{"formula": "Si at the Σ = 9 (221)[1-10] symmetric tilt grain boundary in bcc W", "case": "substituting for W, 1.11 solute atoms per nm²", "xc": "r2SCAN", "shortest Si-W contact [Å]": 2.44, "Bader charge of the Si solute [e]": -0.58, "solute-induced expansion normal to the boundary (relative to the clean boundary) [Å]": -0.05}